Task: estimate the rev-vdW-DF2 result for loss of one Br atom from adsorbed TaBr4 to the surface, forming TaBr3* and Br*, on Al-terminated Al3Ta(110) (remark: this method puts whole depositions too far uphill).
Answer: reaction energy at infinite separation of the adsorbed species -0.06 eV

Task: estimate the rev-vdW-DF2//r2SCAN+rVV10 result for the reaction O-H* + O-Si(OEt)3* → (O)2Si(OEt)2* + EtOH (later ligand exchange; following O-H* + Si(OEt)4 → O-Si(OEt)3* + EtOH; the grafted Si is bonded to one O of the surface) on amorphous SiO2 with an areal OH density of 4.1 groups/nm² (A = 1.45 nm² per surface cell) (remark: not checked against measurements; one patch of a glass that a learned potential made).
Answer: energy change of reaction, final state = separated products 1.00 eV, reaction energy to the separated products at the best site found 0.74 eV, reaction energy ΔE before by-product desorption, products adsorbed 0.61 eV and product desorption energy 0.39 eV